Computed values

crystal & space group & case & functional & net moment [μB per atom] \\
\hline
D019 Fe$_{3}$Ga & - & spins parallel & r2SCAN meta-GGA & 1.80 \\
BaCaMn4As4 & Pm & +2% biaxial strain in the (001) plane & HSE06 hybrid DFT & 0.00 \\